At the TM level, a neutral Hf antisite on the Sr site in strontium hafnium oxide (SrHfO3) in R-3c (40-atom supercell, referenced to the pure elements) (remark: doubtful: it includes the strain energy of another functional's geometry) shows a defect formation energy of 4.8 eV.
At the PBEsol level, a neutral Sb-on-Ca antisite (9-fold site) in Ca3Cu2Mn2Sb4 in P-3m1 (33-atom cell) shows a mean outward shift of the defect site's first shell of neighbours of -0.064 Å and a largest shift of a host atom of 0.268 Å.
According to r2SCAN, substitutional O on the F site (site 1 of 3) in NiBF5 in C2/c (1 out of 20) (remark: not the ground state) has a net spin moment of the cell of 9 μB and a largest spin moment on one atom of 1.822 μB.
According to WC, a neutral As self-interstitial in AsNbO4 in P21 (24-atom supercell) (remark: doubtful) has a calculated widest gap near the Fermi level of 1.012 eV.
According to HSE06, substitutional Zn on the Al site (site 2 of 3) in Ga2Al3PAs4 in R3m (1 out of 21) has a calculated widest gap near the Fermi level of 1.929 eV and a calculated gap between filled and empty levels of 0.000 eV.
According to PBEsol, Sc4ZrCu5 intermetallic in P4/mmm has an energy of formation of -0.2 eV per atom.
According to SevenNet-l3i5 (machine-learned potential), the NaNiO6I(11-20) surface in P312 (9.9 Å thick film) has a surface energy of 0.8 J/m².
According to HSE06, CuBiSF2 in Cmcm has a calculated band gap of 3.1 eV.
According to PBEsol, theta-CuGa2 in P4/mmm has a density of states within about 0.4 eV of the Fermi level of 0.263 states/eV per atom.
At the r2SCAN level, the MgCd3STe3(11-20) surface in P3m1 (4.5 Å thick film) shows an ionization potential of 5.9 eV.
At the r2SCAN+D3(BJ)-ATM level, a neutral N interstitial defect in titanium zinc oxide (Ti2ZnO) in P21/m (32-atom supercell, referenced to the pure elements) shows a defect formation energy of -2.0 eV.
According to BLYP, the (110) face of strontium lead selenide (SrPbSe2) in P4/mmm (12.3 Å thick film) has an ionization potential of 3.9 eV.
At the PBEsol level, a neutral Sr vacancy (site 1 of 5) in strontium calcium silicide (Sr5Ca3Si4) in Pm (24-atom supercell) (remark: doubtful: the moment doesn't fit the electron count, so bands are partly filled on this k-mesh) shows a net spin moment of the cell of 1.187 μB and a largest spin moment on one atom of 0.173 μB.
According to r2SCAN, substitutional Si on the Ga site (site 2 of 4) in InGa2AsSb2 in P3m1 (1 out of 12) (remark: doubtful) has a substitution energy of 1.3 eV.
According to r2SCAN+D3(BJ), a free-standing 2D crystal of WMoSSe3 in Pmc21 (layer count 3) (remark: doubtful) has an ionization potential of 5.6 eV.
At the HSE06 level, the (110) face of Au3Cu2 intermetallic in I4/mmm (8.0 Å thick film) (remark: doubtful: it includes the strain energy of another functional's geometry) shows a surface energy of 1.1 J/m². In the lab, Cu0.4Au0.6 (alloy) shows a mean surface energy of 0.91 J/m² (1123 K).
According to PET-OMat-S (machine-learned potential), substitutional Zn on the Au site in zirconium gold tin carbide (Zr4AuSnC2) in P-6m2 (1 out of 4) has a substitution energy of 0.5 eV.
At the HSE06 level, a (110) surface slab of RuPdGa2 intermetallic (roughly 9 Å in thickness, outermost Ga sites occupied by Sn) shows a density of states within about 0.2 eV of the Fermi level of 0.302 states/eV per atom.
At the r2SCAN+rVV10 level, BaIrNiZn intermetallic in R3m shows a density of states within about 0.2 eV of the Fermi level of 0.526 states/eV per atom and a mean Fermi velocity of 3.910 10⁵ m/s.
According to r2SCAN, the (11-20) face of chromium nitride (Cr3N) in P6322 (6.9 Å thick film) has a surface energy of 3.0 J/m².
According to r2SCAN+rVV10, substitutional Zn on the Nb site (7-fold site) in niobium selenide (Nb5Se4) in I4/m (1 out of 15) (remark: doubtful: it includes the strain energy of another functional's geometry) has a substitution energy of 1.3 eV.
At the rev-vdW-DF2 level, a sheet of HfZrTaSe6 in R3 (1 layer) shows an energy of formation of -1.1 eV per atom.
According to r2SCAN, Mg4SnSe2STe2 in Pm (remark: doubtful) has a mean electron mass of 0.28 electron masses.
According to r2SCAN+SOC, substitutional Pb on the Al site (4-fold site) in CaAgAl6 intermetallic in P4/mmm (1 out of 24) (remark: doubtful: it includes the strain energy of another functional's geometry) has a substitution energy of 1.0 eV.
According to r2SCAN, a neutral Ga vacancy (next to 8 Ga, 2 Hf and 2 Zr) in HfZrGa6 intermetallic in P4/mmm (32-atom supercell) has a mean outward shift of the defect site's first shell of neighbours of -0.054 Å and a largest shift of a host atom of 0.123 Å.
At the PBEsol level, a neutral Rh vacancy (site 2 of 5) in WRh5 intermetallic in Amm2 (tungsten-rich, 36 atoms/cell) shows a defect formation energy of 2.0 eV.
According to r2SCAN, the (10-11) surface of PdAg3 in P63/mmc (10.1 Å film) has a mean distance to the nearest neighbour of 2.784 Å, a distance between the film's outermost nuclei of 9.472 Å and a shortest distance between two atoms of 2.709 Å.
According to vdW-DF3-opt2, the (11-20) face of indium gallium phosphide (InGaP2) in R-3m (9.9 Å thick film) (remark: doubtful: it includes the strain energy of another functional's geometry) has a surface energy of 0.8 J/m².
At the vdW-DF2 level, the (010) face of YPtAl intermetallic in Pnma (6.6 Å thick film) shows a work function of 4.2 eV.
At the HSE06 level, ZrRuAl intermetallic in Cmcm shows a density of states within about 0.4 eV of the Fermi level of 0.414 states/eV per atom.
According to PBEsol, As substituting for Ru in B2 RuAl in Pm-3m (12.5% As) (remark: doubtful) has a density of states within about 0.4 eV of the Fermi level of 0.568 states/eV per atom.
According to PBEsol, Mg2Rh intermetallic in I4/mmm has a density of states within about 0.4 eV of the Fermi level of 0.345 states/eV per atom.